Q: What does r²SCAN give for a Zn atom (bonded to 4 O; 2.61 Å from the defect) at interstitial H (charge -1; as H on metal; nearest metals Zn at 1.6 Å, Zn at 2.6 Å, Ga at 2.7 Å, Zn at 3.1 Å and In at 3.1 Å) in InGaZnO4 (amorphous, low density, 5.24 g/cm³) (remark: not checked against measurements; a learned potential made the glass; usually not the lowest form at this charge; without the cell's charged background, about 0.2 eV higher per unit of positive charge; with the core hole its sign may differ)?
A: The initial-state Zn 1s binding-energy shift (relative to its element's mean in the defect-free film) is -0.11 eV and the initial-state Zn 1s binding-energy shift (relative to the same atom without the defect) is -0.03 eV.